Calculated properties

With transition-state theory on rev-vdW-DF2//r2SCAN+rVV10 (no better than guessing on published processes), we obtain for the initial uptake of tetrakis(dimethylamido)zirconium after the inhibitor acetic acid (100 Pa; a layer with a one-molecule gap in each cell wherever it stays) on clean tungsten (110) versus OH-terminated amorphous SiO2 (4.1 OH/nm²) (precursor partial pressure 10 Pa) (remark: this method missed its lab check on sticking probabilities; first steps on ideal surfaces, not a film's selectivity; one patch of a glass that a learned potential made; the slab has a lower form; this approach missed its lab check on selectivity; uptake on SiO2 is rough; uptake on W(110) is rough) a log10 of the uptake rate on W(110) over that on SiO2 (150 °C) of -29.3.